First-principles data

formula  symmetry  method  result
C24H26O6S2  P-1  r2SCAN+rVV10  avg. Bader charge (C) 0.08 e; avg. Bader charge (H) 0.12 e; avg. Bader charge (O) -1.27 e; avg. Bader charge (S) 1.28 e
CuFe2Se4  Fd-3m  r2SCAN  avg. Bader charge (Cu) 0.47 e; avg. Bader charge (Fe) 1.00 e; avg. Bader charge (Se) -0.62 e
NiPS  Pca21  r2SCAN  avg. Bader charge (Ni) 0.47 e; avg. Bader charge (P) 0.19 e; avg. Bader charge (S) -0.66 e
Ca2Ir4Ge3As  P-4m2  r2SCAN  avg. Bader charge (Ca) 1.45 e; avg. Bader charge (Ir) -0.99 e; avg. Bader charge (Ge) 0.36 e; avg. Bader charge (As) 0.01 e